| crystal | system | theory | remark | result |
|---|---|---|---|---|
| reaction Ru(Me-amd)2(CO)2* → Ru(Me-amd)(CO)2* + Me-amd* on Al-terminated RuAl(100) precovered with 4.3 C2H5 per nm² | 1.61 nm² cell, Me-amd: N,N'-dimethylacetamidinate | RPBE//rev-vdW-DF2 | the barrier may be too high, as the path starts above the reactants' lowest state; only an estimate, as no saddle converged; the reactant is unbound in this method, so this means little | activation barrier from the adsorbed reactant 3.50 eV |
| C$_{2}$H$_{2}$* → 2 CH* on Rh(100) | - | r2SCAN+rVV10//rev-vdW-DF2 | the same calculation in rev-vdW-DF2 missed its lab check | activation barrier from the adsorbed reactant 1.19 eV; energy of the transition state relative to the gas-phase reactant -2.47 eV |
| the reaction AlCpI2* → AlI2* + (Cp)* on Al/Cu-terminated θ-CuAl2(101) | - | r2SCAN+rVV10//rev-vdW-DF2 | the same calculation in rev-vdW-DF2 missed its lab check | activation barrier from the adsorbed reactant 0.59 eV; energy of the transition state relative to the gas-phase reactant -1.51 eV |
| H$_{2}$O* → OH* + H* on Ir(111) precovered with 7.8 Cl/nm² | 1.03 nm² cell | rev-vdW-DF2 | this method missed its lab check on clean surfaces' barriers; the layer rearranges into a higher form than its reference, and a lower one may exist; the search may have missed a lower arrangement of the layer | activation barrier from the adsorbed reactant 1.52 eV; reverse activation barrier from the separately adsorbed products 0.37 eV; energy of the transition state relative to the gas-phase reactant 0.69 eV; energy of the transition state less that on the clean surface, both relative to the gas 0.43 eV |
| surface reaction CH$_{3}$CH$_{2}$OH_ads → CH$_{2}$CH$_{2}$OH_ads + H_ads on Ru(0001) with 4.9 × 10¹⁴ cm⁻² of preadsorbed C$_{2}$H$_{5}$ | 1.02 nm² cell | rev-vdW-DF2 | this method missed its lab check on clean surfaces' barriers; the layer has a lower arrangement that the search missed; the search may have missed a lower arrangement of the layer | activation barrier from the adsorbed reactant 0.96 eV; reverse activation barrier from the separately adsorbed products 0.79 eV; energy of the transition state relative to the gas-phase reactant 0.34 eV; energy of the transition state less that on the clean surface, both relative to the gas 0.58 eV |
| the reaction H2O* → OH* + H* on Mo(110) precovered with 6.2 I per nm² | 1.12 nm² cell | r2SCAN+rVV10//rev-vdW-DF2 | the same calculation in rev-vdW-DF2 missed its lab check on clean surfaces' barriers | activation barrier from the adsorbed reactant 0.65 eV; reverse activation barrier from the separately adsorbed products 1.89 eV; energy of the transition state less that on the clean surface, both relative to the gas 0.47 eV |
| *Co(CH$_{2}$CHCH$_{2}$)(CO)$_{3}$ decomposition to *Co(CO)$_{3}$ + *CH$_{2}$CHCH$_{2}$ over the Si-terminated (111) facet of CoSi$_{2}$ already covered by 6.1 Co adatoms per nm² | 1.49 nm² cell | optB88-vdW//rev-vdW-DF2 | the same calculation in rev-vdW-DF2 missed its lab check on clean surfaces' barriers; a bond is so stretched that an adsorbate may be little more than its pieces; the barrier may be far too high, as the path may not begin at the reactant's lowest pose; a lower path, on which other bonds change too, may exist; only an estimate, as no saddle converged | activation barrier from the adsorbed reactant 1.06 eV |
| SiH$_{3}$SiHSiH$_{3}$–H bond-breaking step Si$_{3}$H$_{8}$* → SiH$_{3}$SiHSiH$_{3}$* + H* on Si-terminated TaSi$_{2}$(10$\bar{1}$2) with 3.9 N(CH$_{3}$)$_{2}$ nm⁻² preadsorbed | 1.53 nm² cell | rev-vdW-DF2 | this method missed its lab check on clean surfaces' barriers; an adsorbed state may be short-lived; it may split as it lands; the saddle has no imaginary mode on a rigid slab; the layer rearranges into a higher form than its reference, and a lower one may exist; the saddle is mainly another motion than the bond's breaking | activation barrier from the adsorbed reactant 0.78 eV |
| the reaction Ni(iPr-amd)2* → Ni(CH3CH(CH3)NC(CH3)NC(CH3)CH3)(iPr-amd)* + H* on Al/Ni-terminated NiAl(110) precovered with 8.5 H per nm² | 1.64 nm² cell, iPr-amd: N,N'-diisopropylacetamidinate | r2SCAN+rVV10//rev-vdW-DF2 | the same calculation in rev-vdW-DF2 missed its lab check on clean surfaces' barriers; the barrier may be far too high, as the path may not begin at the reactant's lowest pose; the surface itself rearranges | activation barrier from the adsorbed reactant 1.01 eV |
| the reaction MoBr* → Mo* + Br* on Mo/Si-terminated tetragonal MoSi2(110) | - | optB88-vdW//rev-vdW-DF2 | the same calculation in rev-vdW-DF2 missed its lab check; the saddle has no imaginary mode on a rigid slab | activation barrier from the adsorbed reactant 0.84 eV |
| CH3CH(CH2)CH3 group transfer from adsorbed Al(CH3CH(CH2)CH3)Cl2 to the Al-terminated Ni2Al3(10-11) surface leaving adsorbed AlCl2 | - | rev-vdW-DF2 | this method missed its lab check | activation barrier from the adsorbed reactant 1.02 eV; energy of the transition state relative to the gas-phase reactant -1.48 eV |
| the reaction Ni(iPr-dad)2* → Ni(CH3CH(CH3)NCHCHNC(CH3)CH3)(iPr-dad)* + H* on Ni/Si-terminated NiSi(111) precovered with 7.8 Ni per nm² | 1.54 nm² cell, iPr-dad: 1,4-diisopropyl-1,4-diazabutadiene | RPBE//rev-vdW-DF2 | the barrier may be too high, as the path starts above the reactants' lowest state | activation barrier from the adsorbed reactant 1.20 eV; energy of the transition state relative to the gas-phase reactant 0.99 eV |
| the reaction Hf(NH3)Br4* → Hf(HBr)(NH2)Br3* on Hf/N-terminated HfN(100) | - | r2SCAN+rVV10//rev-vdW-DF2 | the same calculation in rev-vdW-DF2 missed its lab check | activation barrier from the adsorbed reactant 1.75 eV |
| the reaction PtO(MeCp)* → Pt(MeCp)* + O* on Pt(111) | - | RPBE//rev-vdW-DF2 | an adsorbate's ring lies on the surface, and has nearly left its metal | activation barrier from the adsorbed reactant 0.12 eV |
| the reaction ZrCpCl* → ZrCl* + (Cp)* on Al-terminated D023-ZrAl3(110) | - | optB88-vdW//rev-vdW-DF2 | the same calculation in rev-vdW-DF2 missed its lab check; a much lower path may exist; DFT didn't follow the whole path | activation barrier from the adsorbed reactant 1.68 eV |
| dissociation of adsorbed SiF$_{3}$N(CH$_{3}$)$_{2}$ into adsorbed N(CH$_{3}$)$_{2}$ and SiF$_{3}$ on Si/Ti-terminated C54-TiSi$_{2}$(131) (axis setting a < b < c) | - | RPBE//rev-vdW-DF2 | DFT didn't follow the whole path | activation barrier from the adsorbed reactant 0.45 eV; energy of the transition state relative to the gas-phase reactant 0.40 eV |